DFT results

Zr$_{4}$MgC$_{3}$ in R$\bar{3}$m / r2SCAN meta-GGA / magnetic moment per atom 0.0 μB/atom
Sc$_{4}$TeSe$_{3}$ in Pmmm / r2SCAN meta-GGA / magnetic moment per atom 0.0 μB/atom
Pb24NiSn7Te32 in R3m / r²SCAN+rVV10 / magnetic moment per atom 0.0 μB/atom
manganochromite (Cr$_{2}$MnO$_{4}$) / r²SCAN+U+rVV10 / magnetic moment per atom 0.1 μB/atom; vs experiment: saturation moment per atom 0.171 μB (spinel)